## ordered CdS$_{0.25}$Se$_{0.75}$ (010) surface [Cm], film thickness 4.3 Å
PBEsol results
electron affinity (EA): 3.75 eV

## ordered Hf$_{0.25}$Zr$_{0.75}$C [Pm$\bar{3}$m]
r2SCAN results
V/N: 12.9 Å³ per atom

## W$_3$Ge$_2$Si$_4$ (010) surface [Fmm2], film thickness 6.9 Å
PBE results
surface formation energy: 1.85 J m⁻²

## Ni$_2$Cu$_5$ (100) surface [C2/m], film thickness 4.1 Å
PBE results
work function Φ: 4.54 eV

## CoNiSi (100) surface [Pmn2$_1$], film thickness 3.7 Å
PBE results
density of states within about 0.2 eV of the Fermi energy: 1.446 states/eV per atom

## ordered In$_{0.4}$Al$_{0.4}$Ga$_{0.2}$As [C2]
PBEsol results
mass per unit volume: 4.873 g/cm3
avg. NN distance r$_{NN}$: 2.491 Å
lattice parameter along the a axis: 13.01 Å
lattice parameter b: 5.838 Å
lattice parameter c: 9.201 Å
conventional unit cell angle β: 134.8 deg

## HgZn3S4 [Cm], (010) surface, 9.6 Å film
LAK results
electron affinity (EA): 3.77 eV

## Na6ZnGe2 [C2/m], (010) surface, 10.4 Å film
vdW-DF results
remark: doubtful: it includes the strain energy of another functional's geometry
surface formation energy: 0.50 J m⁻²

## ScZnAlO$_4$ [R3m], point defect Hg$_{Al}$, 1 out of 4
PBE results
remark: doubtful: it includes the strain energy of another functional's geometry
substitution energy E$_{sub}$: 8.05 eV

## CoCuAl$_2$, (110)-oriented slab, thickness: approx. 10 Å
PBEsol results
lattice parameter along the a axis: 4.042 Å
lattice parameter b: 5.906 Å
avg. NN distance r$_{NN}$: 2.440 Å
out-of-plane distance between the outermost atoms: 8.252 Å

## In$_2$AlAs$_3$ [Pm]
PBEsol results
V/N: 26.2 Å³ per atom

## NiAuSn$_8$ [C222]
PET-OMat-S (machine-learned potential) results
V/N: 25.0 Å³ per atom

## ordered In$_{0.5}$Ga$_{0.5}$S$_{0.5}$Se$_{0.5}$ [R3m], isolated sheet, 1L
r2SCAN+D3(BJ) results
remark: doubtful
electron affinity (EA): 4.32 eV

## ordered Ta$_{0.5}$Nb$_{0.5}$As$_{0.5}$P$_{0.5}$ [Imm2]
PET-MAD-S 1.6 (machine-learned potential) results
V/N: 16.7 Å³ per atom

## Hf$_3$Ge$_2$ [P4/mbm]
LDA results
density of states within about 0.4 eV of the Fermi energy: 0.646 states/eV per atom

## ScVC$_2$ (11$\bar{2}$0) surface [R$\bar{3}$m], film thickness 9.2 Å
PBE results
surface formation energy: 2.35 J m⁻²

## Hf$_2$TiNbN$_4$ [Pmmm], point defect Nb$_{Ti}$[0], 32-atom supercell, elemental reference states
SevenNet-l3i5 (machine-learned potential) results
formation energy E$_f$: 1.58 eV

## A15 Nb3Ga [Pm-3n], Al substituting for Ga, 25% Al
r2SCAN results
density of states within about 0.4 eV of the Fermi energy: 1.193 states/eV per atom

## Si$_3$Sn$_2$C [P321]
GLLB-SC results
hole conductivity effective mass (directional harmonic mean): 0.408 m0

## ordered In$_{0.5}$Ga$_{0.5}$Se [P$\bar{3}$m1], isolated sheet, thickness of 2 layers
LDA results
energy of cleavage: 0.15 J m⁻²

## ordered Hf$_{0.5}$Ti$_{0.5}$GeSi (100) surface [C2], film thickness 6.6 Å
r2SCAN results
work function Φ: 4.20 eV

## rock salt MgS (001) surface, film thickness 10.4 Å
PBEsol results
ionization potential: 5.58 eV

## IrPtO$_4$ [Cmmm]
PBE results
lattice parameter along the a axis: 6.416 Å
lattice parameter b: 6.449 Å
lattice parameter c: 3.202 Å
mass per unit volume: 11.31 g/cm3
avg. NN distance r$_{NN}$: 1.984 Å
shortest interatomic distance d$_{min}$: 1.970 Å

## La3LuZr4O14 [R-3m]
PBEsol results
bulk modulus: 171 GPa